Relaxed structures from a DFT study of these cases:
- atomic Cl on the Si-terminated PtSi(011) surface; axes b < a < c, 1.3 Cl atoms/nm²
- subsurface interstitial Cl under the Si-terminated PtSi(011) surface; axes b < a < c, 1.3 Cl atoms/nm²
- inward diffusion of Cl at the Si-terminated PtSi(011) surface; axes b < a < c, 1.3 Cl atoms/nm²
- outward diffusion of Cl at the Si-terminated PtSi(011) surface; axes b < a < c, 1.3 Cl atoms/nm²
- the transition state for diffusion of Cl into the Si-terminated PtSi(011) surface; axes b < a < c, 1.3 Cl atoms/nm²

They can include metastable forms, forms that only their symmetry keeps from distorting, and reference structures, such as a clean host or a free molecule. Many lattices were held, and may come from another functional. Learned potentials proposed many of the starting structures, and made any amorphous part.

A slab (1 Cl, 32 Pt and 32 Si atoms), relaxed in rev-vdW-DF2 with the first 20 atoms held:
65
Lattice="8.9815 0 0 -1.863 8.7861 0 0 0 24.9" pbc="T T F"
Si 0.197 2.176 5.5
Si 5.962 3.749 5.5
Si 3.756 6.569 5.5
Si 0.54 8.143 5.5
Pt 2.426 1.629 6.359
Pt 6.959 1.682 6.359
Pt 5.985 6.022 6.359
Pt 1.537 6.075 6.359
Pt -0.69 4.241 6.709
Pt 3.758 4.189 6.709
Pt -1.664 8.582 6.709
Pt 2.869 8.634 6.709
Si 4.755 2.121 7.567
Si 1.539 3.695 7.567
Si -0.667 6.514 7.567
Si 5.098 8.088 7.567
Si 1.659 0.991 8.597
Si 7.425 2.565 8.597
Si 5.218 5.384 8.597
Si 2.002 6.958 8.597
Pt 3.867 0.463 9.515
Pt 8.396 0.524 9.511
Pt 2.969 4.909 9.499
Pt 7.426 4.857 9.508
Pt 5.191 3.044 9.797
Pt 0.727 3.081 9.819
Pt -0.229 7.443 9.796
Pt 4.288 7.466 9.802
Si 6.166 0.956 10.628
Si 2.972 2.55 10.635
Si 0.741 5.354 10.64
Si 6.534 6.947 10.627
Si -0.139 1.437 11.733
Si 6.64 4.233 11.733
Si 3.42 5.819 11.722
Si 1.207 8.621 11.734
Pt 4.408 3.749 12.599
Pt 3.423 8.096 12.625
Pt -1.017 8.157 12.611
Pt -0.137 3.702 12.682
Pt 2.161 1.904 12.826
Pt 6.625 1.875 12.814
Pt 1.215 6.274 12.838
Pt 5.718 6.306 12.813
Si 4.409 1.449 13.733
Si 2.15 4.166 13.719
Si -1.016 5.864 13.709
Si 5.684 8.561 13.727
Si 1.2 0.311 14.923
Si 7.965 3.113 14.947
Si 4.768 4.701 14.896
Si 2.538 7.521 14.918
Pt 5.703 2.578 15.633
Pt 1.277 2.666 15.628
Pt 4.818 7.042 15.606
Pt 0.266 6.971 15.674
Pt 3.453 0.832 15.819
Pt 7.929 0.813 15.826
Pt 2.539 5.207 15.823
Pt 7.016 5.243 15.795
Si 0.3 4.7 16.689
Si 5.694 0.29 16.789
Si 3.51 3.129 16.79
Si 7.04 7.533 16.786
Cl 0.005 4.391 18.715

A slab (1 Cl, 32 Pt and 32 Si atoms), relaxed in rev-vdW-DF2 with the first 20 atoms held:
65
Lattice="8.9815 0 0 -1.863 8.7861 0 0 0 24.9" pbc="T T F"
Si 0.197 2.176 5.5
Si 5.962 3.749 5.5
Si 3.756 6.569 5.5
Si 0.54 8.143 5.5
Pt 2.426 1.629 6.359
Pt 6.959 1.682 6.359
Pt 5.985 6.022 6.359
Pt 1.537 6.075 6.359
Pt -0.69 4.241 6.709
Pt 3.758 4.189 6.709
Pt -1.664 8.582 6.709
Pt 2.869 8.634 6.709
Si 4.755 2.121 7.567
Si 1.539 3.695 7.567
Si -0.667 6.514 7.567
Si 5.098 8.088 7.567
Si 1.659 0.991 8.597
Si 7.425 2.565 8.597
Si 5.218 5.384 8.597
Si 2.002 6.958 8.597
Pt 3.854 0.465 9.514
Pt 8.396 0.512 9.491
Pt 7.41 4.849 9.524
Pt 2.977 4.903 9.489
Pt 5.178 3.038 9.788
Pt 0.724 3.062 9.833
Pt -0.237 7.428 9.784
Pt 4.293 7.459 9.806
Si 6.166 0.954 10.597
Si 0.749 5.342 10.597
Si 2.967 2.561 10.689
Si 6.54 6.965 10.657
Si -0.122 1.41 11.732
Si 6.617 4.239 11.748
Si 3.409 5.827 11.719
Si 1.193 8.654 11.742
Pt 4.36 3.771 12.621
Pt -1.032 8.139 12.645
Pt 3.43 8.118 12.605
Pt 6.605 1.887 12.749
Pt -0.121 3.662 12.693
Pt 1.2 6.285 12.744
Pt 5.696 6.312 12.814
Pt 2.153 1.903 12.953
Si 4.426 1.452 13.743
Si 2.121 4.209 13.688
Si -1.048 5.791 13.7
Si 5.698 8.603 13.76
Si 1.222 0.568 14.939
Si 7.981 3.156 14.888
Si 2.548 7.554 14.871
Si 4.571 4.708 15.105
Pt 0.236 7.096 15.347
Pt 5.731 2.629 15.488
Pt 4.81 7.124 15.588
Pt 3.43 0.956 15.829
Pt 2.288 5.114 15.809
Pt 6.925 5.249 15.782
Pt 8.037 0.91 15.878
Si 5.682 0.413 16.612
Si 7.103 7.523 16.797
Si 2.513 2.919 16.851
Pt 0.201 3.457 16.852
Si -0.057 5.754 17.33
Cl 3.306 3.298 18.757

A slab (1 Cl, 32 Pt and 32 Si atoms), relaxed in rev-vdW-DF2 with the first 20 atoms held:
65
Lattice="8.9815 0 0 -1.863 8.7861 0 0 0 24.9" pbc="T T F"
Si 0.197 2.176 5.5
Si 5.962 3.749 5.5
Si 3.756 6.569 5.5
Si 0.54 8.143 5.5
Pt 2.426 1.629 6.359
Pt 6.959 1.682 6.359
Pt 5.985 6.022 6.359
Pt 1.537 6.075 6.359
Pt -0.69 4.241 6.709
Pt 3.758 4.189 6.709
Pt -1.664 8.582 6.709
Pt 2.869 8.634 6.709
Si 4.755 2.121 7.567
Si 1.539 3.695 7.567
Si -0.667 6.514 7.567
Si 5.098 8.088 7.567
Si 1.659 0.991 8.597
Si 7.425 2.565 8.597
Si 5.218 5.384 8.597
Si 2.002 6.958 8.597
Pt 8.408 0.532 9.533
Pt 2.953 4.919 9.47
Pt 7.441 4.853 9.495
Pt 3.856 0.462 9.608
Pt 5.186 3.044 9.741
Pt -0.204 7.447 9.778
Pt 4.276 7.47 9.824
Pt 0.733 3.081 9.852
Si 6.566 6.987 10.539
Si 6.156 0.966 10.631
Si 0.737 5.352 10.65
Si 2.943 2.518 10.689
Si 6.545 4.252 11.709
Si 3.422 5.831 11.729
Si -0.141 1.471 11.768
Si 1.254 8.601 11.844
Pt 4.209 3.601 12.418
Pt 5.814 6.42 12.648
Pt -0.999 8.193 12.673
Pt 6.569 1.913 12.787
Pt -0.217 3.717 12.759
Pt 1.175 6.247 12.81
Pt 3.445 8.07 12.854
Pt 2.129 1.845 12.986
Si 5.693 8.633 13.739
Si 2.025 4.152 13.821
Si 4.446 1.488 13.886
Si -1.046 5.876 13.873
Cl 4.84 5.02 14.413
Si 1.298 0.35 14.947
Si 8.011 3.149 15.054
Si 2.766 7.521 15.182
Pt 0.357 7.014 15.617
Pt 5.829 2.536 15.818
Pt 1.302 2.665 15.776
Pt 8.03 0.724 15.868
Pt 3.535 0.831 15.988
Pt 2.538 5.208 15.956
Pt 7.175 5.219 16.203
Pt 4.861 7.042 16.565
Si 7.294 7.624 16.913
Si 5.766 0.419 17.003
Si 4.921 4.638 17.024
Si 0.427 4.709 16.984
Si 3.334 2.932 17.197

A slab (1 Cl, 32 Pt and 32 Si atoms), relaxed in rev-vdW-DF2 with the first 20 atoms held:
65
Lattice="8.9815 0 0 -1.863 8.7861 0 0 0 24.9" pbc="T T F"
Si 0.197 2.176 5.5
Si 5.962 3.749 5.5
Si 3.756 6.569 5.5
Si 0.54 8.143 5.5
Pt 2.426 1.629 6.359
Pt 6.959 1.682 6.359
Pt 5.985 6.022 6.359
Pt 1.537 6.075 6.359
Pt -0.69 4.241 6.709
Pt 3.758 4.189 6.709
Pt -1.664 8.582 6.709
Pt 2.869 8.634 6.709
Si 4.755 2.121 7.567
Si 1.539 3.695 7.567
Si -0.667 6.514 7.567
Si 5.098 8.088 7.567
Si 1.659 0.991 8.597
Si 7.425 2.565 8.597
Si 5.218 5.384 8.597
Si 2.002 6.958 8.597
Pt 8.325 0.483 9.356
Pt 3.795 0.382 9.633
Pt 0.851 3.116 9.648
Pt 2.992 4.953 9.585
Pt 5.182 3.071 9.726
Pt 7.44 4.804 9.71
Pt -0.352 7.428 9.774
Pt 4.291 7.424 9.917
Si 6.03 0.959 10.565
Si 0.713 5.424 10.62
Si 3.091 2.549 10.778
Si 6.488 6.797 10.82
Si 8.31 0.743 11.69
Si 3.36 5.857 11.841
Si 1.092 8.6 11.873
Cl 0.452 2.526 11.96
Si 6.651 4.225 11.996
Pt 4.356 3.817 12.697
Pt -1.106 8.006 12.708
Pt 6.454 1.81 12.756
Pt 1.131 6.187 12.847
Pt 3.243 8.06 12.904
Pt 5.586 6.306 13.119
Pt 2.468 1.84 13.204
Pt -0.521 4.012 13.569
Si 2.118 4.25 13.97
Si 5.447 8.561 14.002
Si 4.558 1.552 14.147
Si -1.163 6.091 14.243
Si 1.113 0.392 15.007
Si 2.412 7.585 15.144
Si 4.697 4.779 15.17
Pt 1.159 2.747 15.709
Si 7.755 3.214 15.65
Pt 4.677 7.124 15.942
Pt 7.817 0.852 16.041
Pt 0.169 7.082 16
Pt 3.313 0.891 16.098
Pt 2.422 5.309 16.078
Pt 5.513 2.624 16.163
Pt 6.818 5.366 16.349
Si 5.528 0.266 17.101
Si 3.258 3.202 17.068
Si 0.235 4.818 17.114
Si 6.945 7.677 17.125

A slab (1 Cl, 32 Pt and 32 Si atoms), relaxed in rev-vdW-DF2 with the first 20 atoms held:
65
Lattice="8.9815 0 0 -1.863 8.7861 0 0 0 24.9" pbc="T T F"
Si 0.197 2.176 5.5
Si 5.962 3.749 5.5
Si 3.756 6.569 5.5
Si 0.54 8.143 5.5
Pt 2.426 1.629 6.359
Pt 6.959 1.682 6.359
Pt 5.985 6.022 6.359
Pt 1.537 6.075 6.359
Pt -0.69 4.241 6.709
Pt 3.758 4.189 6.709
Pt -1.664 8.582 6.709
Pt 2.869 8.634 6.709
Si 4.755 2.121 7.567
Si 1.539 3.695 7.567
Si -0.667 6.514 7.567
Si 5.098 8.088 7.567
Si 1.659 0.991 8.597
Si 7.425 2.565 8.597
Si 5.218 5.384 8.597
Si 2.002 6.958 8.597
Pt 8.386 0.53 9.602
Pt 3.038 5.027 9.564
Pt 3.863 0.351 9.74
Si 3.007 2.621 9.706
Pt 0.555 3.123 9.715
Pt 5.342 3.118 9.677
Pt 7.395 4.952 9.707
Pt -0.24 7.411 9.757
Pt 4.329 7.517 9.86
Si 6.112 0.996 10.738
Si 0.735 5.346 10.702
Si 6.509 6.981 10.748
Cl 2.836 2.865 11.775
Si -0.195 1.451 11.887
Si 6.562 4.197 11.936
Si 3.445 5.839 11.927
Si 1.124 8.524 11.967
Pt -1.184 8.033 12.614
Pt 6.533 1.874 12.938
Pt 1.159 6.189 12.906
Pt 5.697 6.329 12.949
Pt 3.337 8.083 12.931
Pt -0.219 3.655 13.022
Pt 4.445 3.94 13.314
Pt 1.91 1.511 13.471
Si -1.043 5.861 13.946
Si 5.628 8.58 13.902
Si 4.362 1.546 14.096
Si 2.043 4.065 14.19
Si 2.509 7.521 15.184
Si 7.986 3.136 15.273
Si 1.194 0.326 15.356
Si 4.728 4.728 15.494
Pt 0.247 6.968 15.853
Pt 4.807 7.079 15.899
Pt 7.909 0.812 16.032
Pt 5.72 2.576 15.996
Pt 7.016 5.25 16.095
Pt 3.463 0.848 16.194
Pt 1.253 2.681 16.163
Pt 2.458 5.268 16.21
Si 5.687 0.298 17.061
Si 0.234 4.727 17.143
Si 7.023 7.527 17.056
Si 3.485 3.119 17.279

A slab (1 Cl, 32 Pt and 32 Si atoms), relaxed in rev-vdW-DF2 with the first 20 atoms held:
65
Lattice="8.9815 0 0 -1.863 8.7861 0 0 0 24.9" pbc="T T F"
Si 0.197 2.176 5.5
Si 5.962 3.749 5.5
Si 3.756 6.569 5.5
Si 0.54 8.143 5.5
Pt 2.426 1.629 6.359
Pt 6.959 1.682 6.359
Pt 5.985 6.022 6.359
Pt 1.537 6.075 6.359
Pt -0.69 4.241 6.709
Pt 3.758 4.189 6.709
Pt -1.664 8.582 6.709
Pt 2.869 8.634 6.709
Si 4.755 2.121 7.567
Si 1.539 3.695 7.567
Si -0.667 6.514 7.567
Si 5.098 8.088 7.567
Si 1.659 0.991 8.597
Si 7.425 2.565 8.597
Si 5.218 5.384 8.597
Si 2.002 6.958 8.597
Pt 3.86 0.452 9.536
Pt 8.378 0.566 9.522
Pt 2.935 4.905 9.502
Pt 7.43 4.795 9.631
Pt -0.276 7.482 9.709
Pt 5.145 3.022 9.784
Pt 4.301 7.497 9.765
Pt 0.787 3.03 9.885
Si 6.14 0.958 10.639
Si 0.697 5.401 10.562
Si 6.514 6.919 10.663
Si 2.98 2.464 10.831
Si 3.715 5.895 11.585
Si -0.164 1.498 11.772
Si 1.134 8.69 11.764
Si 6.824 4.114 11.887
Pt -1.26 8.109 12.484
Pt 4.623 3.717 12.606
Pt 3.342 8.002 12.618
Pt 0.975 6.504 12.708
Pt 6.501 1.644 12.864
Cl 2.271 4.511 12.898
Pt 5.8 6.208 12.906
Pt 1.968 1.534 13.262
Pt -0.4 3.31 13.429
Si -0.96 5.658 13.84
Si 5.607 8.451 13.78
Si 4.319 1.546 13.892
Si 2.438 7.362 14.832
Si 1.509 3.265 14.891
Si 4.738 4.479 15.023
Si 1.092 0.158 15.138
Pt 4.706 6.843 15.62
Si 7.948 2.873 15.735
Pt 0.226 6.801 15.694
Pt 3.383 0.615 15.941
Pt 5.578 2.374 15.945
Pt 7.775 0.511 15.996
Pt 2.522 5.084 15.974
Pt 6.935 5.061 15.959
Pt 1.092 2.062 16.83
Si 3.655 8.744 16.828
Si 6.973 7.287 16.883
Si 3.382 2.992 17.073
Si 0.369 4.65 17.099

A slab (1 Cl, 32 Pt and 32 Si atoms), relaxed in rev-vdW-DF2 with the first 20 atoms held:
65
Lattice="8.9815 0 0 -1.863 8.7861 0 0 0 24.9" pbc="T T F"
Si 0.197 2.176 5.5
Si 5.962 3.749 5.5
Si 3.756 6.569 5.5
Si 0.54 8.143 5.5
Pt 2.426 1.629 6.359
Pt 6.959 1.682 6.359
Pt 5.985 6.022 6.359
Pt 1.537 6.075 6.359
Pt -0.69 4.241 6.709
Pt 3.758 4.189 6.709
Pt -1.664 8.582 6.709
Pt 2.869 8.634 6.709
Si 4.755 2.121 7.567
Si 1.539 3.695 7.567
Si -0.667 6.514 7.567
Si 5.098 8.088 7.567
Si 1.659 0.991 8.597
Si 7.425 2.565 8.597
Si 5.218 5.384 8.597
Si 2.002 6.958 8.597
Pt 3.837 0.554 9.289
Pt 8.483 0.57 9.622
Pt 7.451 4.923 9.626
Pt 5.23 3.257 9.656
Pt 4.309 7.375 9.651
Pt 0.764 3.114 9.76
Pt 2.929 4.94 9.773
Pt -0.221 7.415 9.859
Si 3.031 2.591 10.596
Si 6.498 7.059 10.712
Si 0.77 5.4 10.811
Cl 6.027 1.526 11.283
Si 3.158 8.415 11.409
Si 0.91 8.589 11.707
Si 0.033 1.527 11.923
Si 6.776 4.387 11.943
Si 3.571 5.832 12.031
Pt 0.102 3.886 12.654
Pt 2.377 1.969 12.807
Pt 5.887 6.376 12.957
Pt 4.555 3.869 13.13
Pt 1.372 6.349 13.054
Pt -0.979 8.257 13.146
Pt 6.991 2.253 13.406
Pt 3.674 7.97 13.605
Si 2.227 4.175 13.993
Si -0.855 5.902 13.965
Si 4.616 1.485 14.122
Si 5.828 8.76 14.109
Si 1.342 0.421 15.311
Si 8.066 3.158 15.298
Si 4.875 4.754 15.337
Si 2.617 7.613 15.727
Pt 1.373 2.751 15.887
Pt 7.132 5.281 16.049
Pt 0.352 7.016 16.013
Pt 4.976 7.093 15.996
Pt 3.523 0.975 16.229
Pt 5.808 2.641 16.163
Pt 2.598 5.247 16.161
Pt 8.066 0.883 16.294
Si 0.36 4.723 17.11
Si 7.174 7.56 17.083
Si 3.604 3.236 17.178
Si 5.857 0.415 17.301

A slab (1 Cl, 32 Pt and 32 Si atoms), relaxed in rev-vdW-DF2 with the first 20 atoms held:
65
Lattice="8.9815 0 0 -1.863 8.7861 0 0 0 24.9" pbc="T T F"
Si 0.197 2.176 5.5
Si 5.962 3.749 5.5
Si 3.756 6.569 5.5
Si 0.54 8.143 5.5
Pt 2.426 1.629 6.359
Pt 6.959 1.682 6.359
Pt 5.985 6.022 6.359
Pt 1.537 6.075 6.359
Pt -0.69 4.241 6.709
Pt 3.758 4.189 6.709
Pt -1.664 8.582 6.709
Pt 2.869 8.634 6.709
Si 4.755 2.121 7.567
Si 1.539 3.695 7.567
Si -0.667 6.514 7.567
Si 5.098 8.088 7.567
Si 1.659 0.991 8.597
Si 7.425 2.565 8.597
Si 5.218 5.384 8.597
Si 2.002 6.958 8.597
Pt 3.858 0.449 9.527
Pt 2.978 4.921 9.55
Pt 7.417 4.873 9.473
Pt 8.402 0.517 9.558
Pt 0.726 3.07 9.73
Pt 5.201 3.044 9.819
Pt -0.233 7.444 9.839
Pt 4.289 7.474 9.786
Si 6.147 0.941 10.641
Si 2.971 2.556 10.584
Si 0.742 5.362 10.634
Si 6.533 6.959 10.632
Si -0.182 1.45 11.797
Si 6.641 4.232 11.76
Si 3.451 5.806 11.772
Si 1.139 8.621 11.775
Pt -0.033 3.853 12.386
Pt 2.196 1.944 12.732
Pt 4.463 3.715 12.698
Pt 3.365 8.076 12.65
Pt 6.534 1.811 12.785
Pt 5.712 6.372 12.765
Pt 1.169 6.34 12.878
Pt -1.067 8.267 12.92
Si 2.219 4.217 13.583
Si -1.101 5.876 13.808
Si 4.361 1.428 13.893
Si 5.573 8.576 13.901
Cl -0.386 2.891 14.647
Si 2.418 7.373 14.882
Si 4.775 4.412 15.05
Si 1.009 0.097 15.324
Pt 4.691 6.805 15.547
Pt 2.495 5.008 15.765
Pt 0.176 6.719 15.792
Pt 3.279 0.604 15.898
Pt 6.965 4.953 15.974
Pt 5.5 2.362 16.194
Pt 7.71 0.403 16.285
Si 0.376 4.199 16.419
Si 3.145 2.909 16.789
Si 3.546 8.624 16.935
Si 6.908 7.109 16.951
Pt 0.988 1.933 17.078
Si 7.599 2.632 17.427

A slab (1 Cl, 32 Pt and 32 Si atoms), relaxed in rev-vdW-DF2 with the first 20 atoms held:
65
Lattice="8.9815 0 0 -1.863 8.7861 0 0 0 24.9" pbc="T T F"
Si 0.197 2.176 5.5
Si 5.962 3.749 5.5
Si 3.756 6.569 5.5
Si 0.54 8.143 5.5
Pt 2.426 1.629 6.359
Pt 6.959 1.682 6.359
Pt 5.985 6.022 6.359
Pt 1.537 6.075 6.359
Pt -0.69 4.241 6.709
Pt 3.758 4.189 6.709
Pt -1.664 8.582 6.709
Pt 2.869 8.634 6.709
Si 4.755 2.121 7.567
Si 1.539 3.695 7.567
Si -0.667 6.514 7.567
Si 5.098 8.088 7.567
Si 1.659 0.991 8.597
Si 7.425 2.565 8.597
Si 5.218 5.384 8.597
Si 2.002 6.958 8.597
Pt 7.452 4.883 9.412
Pt 3.847 0.495 9.492
Pt 8.402 0.546 9.554
Pt 2.984 4.879 9.639
Pt 4.28 7.517 9.721
Pt 0.719 3.071 9.76
Pt -0.196 7.443 9.814
Pt 5.227 3.027 9.898
Si 6.545 6.969 10.512
Si 2.983 2.568 10.689
Si 0.693 5.303 10.733
Si 6.182 0.997 10.794
Si 6.466 4.271 11.614
Si 3.49 5.9 11.712
Si 1.159 8.49 11.735
Si -0.216 1.369 11.797
Pt 3.456 8.215 12.463
Pt -0.336 3.652 12.591
Pt 5.761 6.376 12.634
Pt -1.065 8.163 12.693
Pt 2.127 1.857 12.778
Pt 0.976 6.194 12.927
Pt 6.791 1.696 13.215
Si 4.25 1.231 13.74
Si 1.804 3.987 13.822
Cl 4.957 3.439 13.914
Si -1.193 5.787 13.864
Si 5.61 8.326 14.04
Pt 3.506 5.608 14.066
Si 1.155 0.268 14.934
Si 7.896 3.129 15.135
Si 2.587 7.306 15.485
Pt 1.297 2.643 15.738
Pt 0.278 6.936 15.762
Pt 3.429 0.657 15.85
Pt 7.96 0.855 15.976
Pt 4.875 7.069 16.12
Pt 7.147 5.293 16.164
Pt 2.702 5.011 16.635
Si 3.752 2.824 16.692
Si 0.369 4.657 16.825
Si 5.665 0.488 16.969
Pt 6.116 2.825 16.965
Si 7.225 7.701 17.038
Si 5.031 4.934 17.365

A slab (1 Cl, 32 Pt and 32 Si atoms), relaxed in rev-vdW-DF2 with the first 20 atoms held:
65
Lattice="8.9815 0 0 -1.863 8.7861 0 0 0 24.9" pbc="T T F"
Si 0.197 2.176 5.5
Si 5.962 3.749 5.5
Si 3.756 6.569 5.5
Si 0.54 8.143 5.5
Pt 2.426 1.629 6.359
Pt 6.959 1.682 6.359
Pt 5.985 6.022 6.359
Pt 1.537 6.075 6.359
Pt -0.69 4.241 6.709
Pt 3.758 4.189 6.709
Pt -1.664 8.582 6.709
Pt 2.869 8.634 6.709
Si 4.755 2.121 7.567
Si 1.539 3.695 7.567
Si -0.667 6.514 7.567
Si 5.098 8.088 7.567
Si 1.659 0.991 8.597
Si 7.425 2.565 8.597
Si 5.218 5.384 8.597
Si 2.002 6.958 8.597
Pt 3.854 0.458 9.545
Pt 8.41 0.526 9.527
Pt 2.959 4.913 9.473
Pt 7.422 4.853 9.565
Pt 5.196 3.046 9.728
Pt 0.719 3.076 9.84
Pt -0.238 7.434 9.783
Pt 4.289 7.46 9.818
Si 6.167 0.958 10.58
Si 2.96 2.558 10.635
Si 0.734 5.345 10.629
Si 6.539 6.97 10.649
Si -0.142 1.494 11.775
Si 6.602 4.272 11.808
Si 3.42 5.803 11.761
Si 1.22 8.599 11.765
Pt 4.281 3.635 12.386
Pt -1.016 8.21 12.644
Pt 6.606 1.841 12.73
Pt 3.478 8.046 12.676
Pt 1.136 6.27 12.762
Pt 5.764 6.411 12.798
Pt 2.094 1.939 12.88
Pt -0.251 3.719 12.931
Si 4.384 1.34 13.575
Si 2.087 4.256 13.813
Si -1.048 5.944 13.903
Si 5.704 8.623 13.889
Cl 5.175 4.088 14.66
Si 1.346 0.496 14.879
Si 2.858 7.58 15.023
Si 8.189 3.392 15.341
Pt 0.506 7.171 15.543
Pt 3.676 0.892 15.761
Pt 1.536 2.823 15.807
Pt 8.155 1.068 15.901
Pt 2.807 5.337 15.977
Pt 5.03 7.307 16.11
Pt 7.401 5.557 16.291
Si 4.027 3.13 16.421
Si 5.871 0.714 16.763
Si -1.503 7.925 16.937
Si 0.681 4.951 16.955
Pt 6.368 3.029 17.092
Si 5.177 5.207 17.364

A slab (1 Cl, 32 Pt and 32 Si atoms), relaxed in rev-vdW-DF2 with the first 20 atoms held:
65
Lattice="8.9815 0 0 -1.863 8.7861 0 0 0 24.9" pbc="T T F"
Si 0.197 2.176 5.5
Si 5.962 3.749 5.5
Si 3.756 6.569 5.5
Si 0.54 8.143 5.5
Pt 2.426 1.629 6.359
Pt 6.959 1.682 6.359
Pt 5.985 6.022 6.359
Pt 1.537 6.075 6.359
Pt -0.69 4.241 6.709
Pt 3.758 4.189 6.709
Pt -1.664 8.582 6.709
Pt 2.869 8.634 6.709
Si 4.755 2.121 7.567
Si 1.539 3.695 7.567
Si -0.667 6.514 7.567
Si 5.098 8.088 7.567
Si 1.659 0.991 8.597
Si 7.425 2.565 8.597
Si 5.218 5.384 8.597
Si 2.002 6.958 8.597
Pt 7.461 4.895 9.393
Pt 3.843 0.489 9.522
Pt 8.399 0.541 9.546
Pt 2.984 4.877 9.647
Pt 4.272 7.51 9.734
Pt 0.714 3.072 9.757
Pt -0.198 7.442 9.818
Pt 5.231 3.031 9.853
Si 6.538 6.968 10.526
Si 2.973 2.579 10.702
Si 0.699 5.303 10.723
Si 6.181 1 10.768
Si 6.496 4.282 11.578
Si 3.428 5.904 11.745
Si 1.126 8.538 11.747
Si -0.198 1.363 11.792
Pt 3.427 8.238 12.469
Pt -0.318 3.688 12.597
Pt 5.716 6.337 12.635
Pt -1.09 8.124 12.698
Pt 2.052 1.876 12.792
Pt 1.005 6.23 12.9
Pt 6.845 1.669 13.157
Cl 4.881 3.244 13.463
Si 4.157 1.14 13.801
Si -1.18 5.774 13.836
Si 1.816 4.031 13.941
Si 5.599 8.312 14.012
Pt 3.484 5.749 14.155
Si 1.172 0.197 14.957
Si 7.853 3.052 15.051
Pt 1.17 2.494 15.705
Pt 0.178 6.889 15.783
Si 2.544 7.312 15.947
Pt 3.429 0.725 15.959
Pt 7.934 0.807 15.965
Pt 7.02 5.133 16.012
Si 4.652 4.705 16.111
Pt 4.971 7.068 16.143
Pt 5.727 2.567 16.39
Pt 2.196 4.981 16.435
Si 7.193 7.595 17.03
Si 3.275 2.872 17.099
Si 0.04 4.404 17.13
Si 5.789 0.309 17.18

A slab (1 Cl, 32 Pt and 32 Si atoms), relaxed in rev-vdW-DF2 with the first 20 atoms held:
65
Lattice="8.9815 0 0 -1.863 8.7861 0 0 0 24.9" pbc="T T F"
Si 0.197 2.176 5.5
Si 5.962 3.749 5.5
Si 3.756 6.569 5.5
Si 0.54 8.143 5.5
Pt 2.426 1.629 6.359
Pt 6.959 1.682 6.359
Pt 5.985 6.022 6.359
Pt 1.537 6.075 6.359
Pt -0.69 4.241 6.709
Pt 3.758 4.189 6.709
Pt -1.664 8.582 6.709
Pt 2.869 8.634 6.709
Si 4.755 2.121 7.567
Si 1.539 3.695 7.567
Si -0.667 6.514 7.567
Si 5.098 8.088 7.567
Si 1.659 0.991 8.597
Si 7.425 2.565 8.597
Si 5.218 5.384 8.597
Si 2.002 6.958 8.597
Pt 3.853 0.459 9.548
Pt 8.41 0.525 9.526
Pt 2.959 4.913 9.474
Pt 7.423 4.851 9.561
Pt 5.198 3.046 9.731
Pt 0.719 3.076 9.838
Pt -0.236 7.432 9.785
Pt 4.287 7.46 9.819
Si 6.166 0.957 10.585
Si 2.959 2.556 10.633
Si 0.733 5.345 10.631
Si 6.54 6.97 10.64
Si -0.147 1.49 11.775
Si 6.595 4.268 11.801
Si 3.423 5.804 11.76
Si 1.218 8.598 11.769
Pt 4.272 3.627 12.388
Pt 6.605 1.84 12.737
Pt 3.476 8.046 12.687
Pt -1.018 8.209 12.651
Pt 1.138 6.269 12.764
Pt 5.767 6.411 12.784
Pt 2.087 1.935 12.876
Pt -0.258 3.721 12.927
Si 4.382 1.345 13.578
Si 2.081 4.253 13.808
Si -1.049 5.946 13.901
Si 5.694 8.613 13.895
Cl 5.156 4.142 14.652
Si 1.337 0.503 14.882
Si 2.854 7.591 15.039
Si 8.169 3.396 15.334
Pt 0.499 7.18 15.545
Pt 3.666 0.911 15.762
Pt 1.516 2.832 15.798
Pt 8.14 1.067 15.896
Pt 2.791 5.341 15.976
Pt 5.012 7.317 16.17
Pt 7.389 5.562 16.289
Si 4.019 3.152 16.416
Si 5.854 0.721 16.772
Si 0.666 4.958 16.95
Si -1.516 7.93 16.937
Pt 6.363 3.032 17.081
Si 5.179 5.205 17.399
